* Sc2PtPd in Fm-3m: r²SCAN+SOC (remark: doubtful: it includes the strain energy of another functional's geometry) formation energy per atom -1.1 eV/atom